Calculated properties

formula & symmetry & case & method & remark & result \\
\hline
beta-Ga$_{2}$O$_{3}$ & C2/m & Sn–In complex (Sn$_\text{Ga}$–In$_\text{Ga}$), charge +1, on the Ga site with 6 O at 1.94 to 2.07 Å, atom: O with 2 Ga at 1.89 to 2.12 Å, 1 Sn at 2.10 Å and 1 In at 2.19 Å, 2.1 Å from the defect & DFT-r2SCAN & - & Bader charge of O (ground state) -1.31 e; change in the Bader charge of O (from the perfect crystal) 0.00 e \\
Zr adatom on freestanding 1T-PtSe$_{2}$ (monolayer) with an isolated Pt vacancy & - & relaxed adsorption geometry, approach from above & r2SCAN+rVV10 & the atom pulls one of the sheet's from its place & Bader charge of Zr 2.03 e; Hirshfeld moment of Zr 0.00 μB; net spin moment 0.0 μB; shortest Zr-Se distance 2.61 Å \\
fluorinated m-HfO$_{2}$(-111) at a coverage of 18.3 F atoms nm⁻² & - & C atom (bonded to 3 H and C; C-C 1.50 Å) of intact adsorbed Si(OEt)4, at a coverage of 0.76/nm² & HSE06 ΔSCF on r2SCAN+rVV10 geometries & its lab check passed, but had no case like this; the surface is metastable, as it has a lower form; a bond of the surface opens & core-level C 1s binding energy (from the vacuum level of the adsorbate-free surface, calibrated to one measured line) 291.12 eV \\
OH/H-terminated Si$_{0.5}$Ge$_{0.5}$(100), OH on dimer Si and H on dimer Ge, on alternate sides of the row & - & recoil ejection of Si(OH) from the surface, single trajectory, recoil energy 7.605 eV, whole Si(OH) group kicked along the outward surface normal, 3 Si–Ge bonds to the surface, group's Si atom 2.10 Å below the topmost atom, 1.22 nm² cell, 0 K & r2SCAN molecular dynamics & - & kinetic energy of the Si(OH) along the normal (at 10.3 fs) 6.44 eV; kinetic energy of the Si(OH) along the normal (at 19.3 fs) 4.68 eV; kinetic energy of the Si(OH) along the normal (at 32.8 fs) 2.91 eV; kinetic energy of the Si(OH) along the normal (at 47.8 fs) 2.25 eV; kinetic energy of the Si(OH) along the normal (at 64.3 fs) 1.79 eV; kinetic energy of the Si(OH) along the normal (at 83.8 fs) 1.32 eV \\
4H-SiC(0001), with one OH on each top Si atom & - & gain peak (mostly the O-H stretch of weakly hydrogen-bonded OH bonded to Mo and Si; the higher in wavenumber of 2 such) in the infrared difference spectrum (after less before, reacting groups only, field normal to the surface, 20 cm-1 line width) of the step O-H* + MoO2Cl2 → O-MoO2Cl* + HCl, 1.0 nm² cell & r2SCAN+rVV10 & an idealized termination; the product may have lower forms & harmonic wavenumber 3604 cm-1 \\
reaction MoO$_{2}$Cl$_{2}$* → MoOCl$_{2}$* + O* on Si-terminated tetragonal MoSi$_{2}$(112) precovered with 4.0 N(CH$_{3}$)$_{2}$ per nm² & - & 1.24 nm² of surface per periodic cell & rev-vdW-DF2 & the surface itself rearranges & Mo-O distance in the transition state (breaking bond) 2.43 Å; magnitude of the transition state's imaginary frequency (rigid slab) 170 cm-1; net Bader charge on the adsorbate in the transition state -3.20 e; zero-point correction to the forward barrier -0.02 eV \\
tetragonal (P42/nmc) Hf$_{0.25}$Zr$_{0.75}$O$_{2}$:La with La at a cation-site fraction of 12.5% and compensating V_O at an O-site fraction of 3.12% & - & σ = 0, single SQS configuration, Zr$_{21}$Hf$_{7}$La$_{4}$O$_{62}$ & r2SCAN+rVV10 & this method missed its lab check; the polar phase is strongly distorted; the tetragonal cell is distorted, and is tetragonal only on average & energy relative to the polar Pca21 phase -32.6 meV per formula unit \\
Ni2 Si1 & Pnma & Sn interstitial defect (Sn$_\text{i}$) & optB86b-vdW on r2SCAN geometries & not checked against measurements; it pushes an atom of Si off its site & solution energy (against bulk Sn) 4.91 eV \\
HF$_{2}$⁻-driven scission of the Si–P bond of SiF$_{3}$–PH$_{2}$, a cluster model of P-doped silicon, in aqueous solution & - & 3 added explicit waters, c(etchant) = 1 mol/L, along the associative path & ωB97M-V/C-PCM//B3LYP-D4 & this method missed its lab check; in ωB97M-V/SMD it lies below a neighboring minimum, so is no barrier from that side & Gibbs energy of the fourth transition state relative to the separated reactants (Si-P breaks, 25 °C) -108.4 kJ/mol \\
aqueous Si(OH)$_{3}$-OSi(OH)$_{2}$F + HF$_{2}$⁻ reaction (Si–O cleavage, SiO$_{2}$ cluster model) & - & 3 added explicit waters, c(etchant) = 1 mol/L, along the associative path & ωB97M-V/SMD//B3LYP-D4 & this method missed its lab check & Gibbs energy of the reactant complex relative to the separated reactants (25 °C) -1.9 kJ/mol; Gibbs energy of the first transition state relative to the separated reactants (Si-F forms, 25 °C) 43.7 kJ/mol; Gibbs energy of the intermediate relative to the separated reactants (adduct, 25 °C) 15.4 kJ/mol; Gibbs energy of the second transition state relative to the separated reactants (Si-O breaks and H transfer, 25 °C) 21.3 kJ/mol; Gibbs energy of the product complex relative to the separated reactants (25 °C) 3.0 kJ/mol \\
(101) surface of α-cristobalite SiO$_{2}$ with OCH$_{3}$ at a coverage of 4.9 nm⁻² & - & Cl atom (in BCl2; bonded to B; one of 2 alike) of reacted BCl3 (split into BCl2 (on O) and CH3Cl (with CH3 from the slab, with no bond to the surface)), at a coverage of 0.61/nm² & PBEsol ΔSCF on r2SCAN+rVV10 geometries & its lab check passed, but had no case like this; other products may be lower & core-level Cl 2p3/2 binding energy (from the vacuum level of the adsorbate-free surface, calibrated to one measured line) 204.77 eV \\
corundum (Al$_{2}$O$_{3}$) & - & Zn–Cl complex (Zn$_\text{Al}$–Cl$_\text{O}$), charge +1, spin 1/2, about C1 symmetry, nucleus: Al with 5 O at 1.78 to 2.03 Å and 1 Cl at 2.25 Å, 2.03 Å from the atom with the most spin & r2SCAN on HSE06 geometries & the isotropic part lacks core polarization & isotropic ²⁷Al hyperfine coupling a -9.66 MHz; axial ²⁷Al hyperfine coupling b (A∥ = a + 2b) 0.67 MHz \\
a Ge dangling bond (backed by two Ge and one Si) near the interface of SiO2 on relaxed Si0.25Ge0.75(001) & - & 0.5 Å into the Si0.25Ge0.75 from interface 2, total charge 0, reaction: Ge• + HCl → Ge-Cl + H & HISS & one path at one site in one model; the released atom ends up bonded, not free; an end point may not be fully relaxed; more than one step, with one saddle converged; not checked against measurements & reverse barrier 1.32 eV \\
non-crystalline InGaZnO$_{4}$ & - & In atom (bonded to 5 O; 3.72 Å from the defect) at an O vacancy with one H 2.3 Å away (charge -1; as H on metal; the missing O was bonded to 1 In and 2 Ga; the metals nearest to the vacant site are Ga at 1.5 Å, Zn at 1.6 Å, Zn at 2.3 Å, Ga at 2.5 Å and Ga at 3.0 Å) & LAK on r2SCAN geometries & such values missed their lab check, which had only other elements; a learned potential made the glass; metals trap two of the electrons, and in HSE06 such forms are almost never as stable as charge +1 & quadrupole coupling C_Q of ¹¹⁵In 275 MHz \\
aqueous [Ta(C$_{2}$H$_{2}$O$_{3}$)(OH)$_{4}$]⁻ ion & - & octahedral, singlet, ligand bound by 1 alcohol O and 1 carboxyl O; ligand, in any protonation state: glycolate & B3LYP-D4/C-PCM with 12 explicit outer waters & - & mean bond length from Ta to the ligand's alcohol O 1.992 Å; mean bond length from Ta to the ligand's carboxyl O 2.156 Å; mean bond length from Ta to hydroxide 1.979 Å; number of hydrogen bonds donated to the outer waters 4; number of hydrogen bonds accepted from the outer waters 8 \\
wurtzite GaN & P63mc & Li on Ga's site next to S on N's site, net spin 1 μB at charge 0 and 0 μB at charge -1 & HISS & such values missed their lab check & vertical emission energy if radiative (electron capture at charge 0) 1.99 eV; vertical photoionization energy (electron release from charge -1) 3.61 eV; vertical emission energy if radiative (hole capture at charge -1) 0.45 eV; vertical photoionization energy (hole release from charge 0) 2.07 eV \\
TiSi2 & Fddd & free-standing 0.87 nm thick (111) film, with a the shortest axis and c the longest, 14 atomic layers, both faces Si-terminated and cut 0.28 Å above the next Si layer, with 4.4 Cl atoms/nm² adsorbed in an ordered layer on the top face, 300 K, current along [1-10] & PBEsol on rescaled r2SCAN geometries & not checked against measurements & ballistic conductance per width (Fermi level shifted by -0.2 eV) 5.48 G₀/nm; ballistic conductance per width (Fermi level shifted by -0.1 eV) 3.91 G₀/nm; ballistic conductance per width (Fermi level shifted by +0.1 eV) 4.53 G₀/nm; ballistic conductance per width (Fermi level shifted by +0.2 eV) 4.08 G₀/nm \\
S replacing Si at the NiSi$_{2}$(111)/TiN(111) coincidence interface (Si-terminated NiSi$_{2}$, N-terminated TiN) & - & area per solute 0.88 nm², supercell with 7:12 surface cells, rotation angle 10.9°, in-plane strains in TiN of -2.8% and -2.8% & RPBE & not checked against measurements; an idealized interface, with no sites tried inside the TiN & segregation energy from a substitutional site in bulk NiSi2 (negative if bound) (most stable site) -1.01 eV \\
reaction Mo((CH3)3CN)2(N(CH3)2)2* → Mo((CH3)3CN)(N(CH3)2)2* + (CH3)3CN* on Si-terminated Mo3Si(110) & - & - & rev-vdW-DF2 & the barrier may be far too high, as the path may not begin at the reactant's lowest pose & zero-point correction to the forward barrier 0.03 eV \\
SiH$_{4}$* → SiH$_{3}$* + H* on the Si-terminated CoSi$_{2}$(111) surface with 1.8 PF$_{3}$/nm² preadsorbed & - & 1.12 nm² of surface per periodic cell & harmonic transition-state theory on RPBE//rev-vdW-DF2 & the reactant is unbound in this method, so this means little & log10 of the forward rate constant in s⁻¹ (200 °C) 5.6; log10 of the forward rate constant in s⁻¹ (300 °C) 6.7; log10 of the forward rate constant in s⁻¹ (400 °C) 7.5 \\
rutile GeO$_{2}$ & P4$_{2}$/mnm & Mo at the Ge position (Mo$_\text{Ge}$), N↑ − N↓ equivalent to 2 μB at q = 0 and 3 μB at q = -1 & DFT-HSE06 & such energies were too low in their lab check & vertical photoionization energy (electron release from charge -1) 0.94 eV; vertical emission energy if radiative (hole capture at charge -1) 2.83 eV \\
clean ZrN(100) surface after uptake of 2.4 F atoms/nm² & - & removal of one surface atom as ZrF(g), simulation cell with a 0.84 nm² cross-section parallel to the surface & r2SCAN+rVV10 & not checked against measurements; an upper bound & removal energy (at the easiest site found, with any ligands taken from the surface) 8.36 eV \\
bare In0.5Ga0.5As(110) & - & etch step COF2(g) → COF (on 1 As) + F (on 1 In) (COF2 breaking its C-F bond), 1.46 nm² cell & r2SCAN+rVV10 & not checked against measurements; the alloy is an ordered stand-in; the path starts from an adduct; the saddle covers only a later part of the step; the saddle covers only part of the step & reverse barrier 0.32 eV \\
regular Si-Si bond with added H and OH near the interface of Si4O5N2 on Si(001) & - & at a depth of 1.0 Å in the Si from interface 1 & DFT-r2SCAN & one site in one model; shallow levels aren't counted; a lower structure may be missing & stable charge across the gap of Si 0.00 e \\
gaseous Mo(CO)4(OH2) & - & name: aquatetracarbonylmolybdenum & G0W0@ωB97X-D3(BJ)//ωB97X-D3(BJ) & not checked against measurements & binding energy of occupied level 13 (counted from the highest, with levels of like energy grouped) 18.6 eV; binding energy of occupied level 14 (counted from the highest, with levels of like energy grouped) 21.1 eV; binding energy of occupied level 15 (counted from the highest, with levels of like energy grouped) 33.2 eV; binding energy of occupied level 16 (counted from the highest, with levels of like energy grouped) 34.3 eV \\
amorphous mixed oxide of indium, gallium and zinc in the atomic proportions 5:1:6 & - & Zn atom (bonded to 4 O; 3.69 Å from the defect) at an O vacancy (charge 0; the missing O was bonded to 1 In and 3 Zn; nearest metals In at 1.8 Å, Zn at 1.9 Å, Zn at 2.1 Å, Zn at 2.7 Å and Zn at 3.7 Å) & LAK on r2SCAN geometries & such values missed their lab check; a learned potential made the glass & quadrupole coupling C_Q of ⁶⁷Zn -22.3 MHz \\
gaseous Mo(NtBu)Cl2 & - & name: (tert-butylimido)dichloromolybdenum & binary-encounter-Bethe (BEB) theory on G0W0 levels//ωB97X-D3(BJ) & not checked against measurements & peak total electron-impact ionization cross section 25.5 Å²; electron energy at the peak of the ionization cross section 72 eV \\
vacuum-separated ZrO$_{2}$ (001) slab containing 6 cation planes and constructed from the non-centrosymmetric orthorhombic structure (space group Pca2_1) & - & c polar, 53 Å² 1×2 cell, 2 × (OH⁻ on the P+ surface, H⁺ on the P− surface), 1 Zn replacing Zr in the outermost cation layer at P−, 1 oxygen vacancy per cell & r2SCAN+rVV10 & not checked against measurements; sensitive to the arrangement of H & change on doping in the vacuum-level step (polarization's positive face minus polarization's negative face) -0.91 eV \\
interstitial Na near the interface of HfO2/SiO2 on Si(001) (model 2) & - & 2.8 Å into the amorphous SiO2 from interface 3, the second interface of SiO2 with HfO2, bonded to 2 O at charge +1 & HISS & one site in one model; shallow levels aren't counted & stable charge across the gap of Si 1 e \\
gaseous Ti(OMe)4(OMe2) & - & name: (dimethyl ether)tetramethoxotitanium & binary-encounter-Bethe (BEB) theory on Hartree-Fock orbitals with an ωB97M-V threshold & not checked against measurements & total electron-impact ionization cross section at 10 eV 0.0751 Å²; total electron-impact ionization cross section at 12 eV 0.397 Å²; total electron-impact ionization cross section at 15 eV 2.28 Å²; total electron-impact ionization cross section at 20 eV 7.39 Å²; total electron-impact ionization cross section at 30 eV 16.2 Å²; total electron-impact ionization cross section at 50 eV 24.5 Å² \\
C interstitial near the amorphous HfO$_{2}$/amorphous InGaZn$_{4}$O$_{7}$ interface & - & 4.5 Å into the amorphous InGaZn4O7 from interface 2, bonded to 3 O at charge +4, bonded to 1 Ga + 2 O at charge +2 & TASK & one site in one model; includes a wider rearrangement of the stack; the defect moves or rebonds away from this site; not converged with the cell's size; the same calculation in HSE06 missed its lab check & effective correlation energy U (charge +3) -1.07 eV \\
vacuum-separated HfO$_{2}$ (111) slab containing 6 cation planes and constructed from the non-centrosymmetric orthorhombic structure (space group Pca2_1) & - & polar axis [001], 1×2 slab with 2 OH⁻ added to the positively poled face and 2 H⁺ to the negatively poled face, 2 Hf replaced by Al and 1 O removed per 90 Å² cell, Al in the outermost cation layer of the positively poled face & one-shot HSE06 on r2SCAN+rVV10 orbitals and geometries & not checked against measurements; includes a lasting rearrangement of the host & solution energy (taking up corundum and giving off monoclinic HfO2) 0.170 eV per Al \\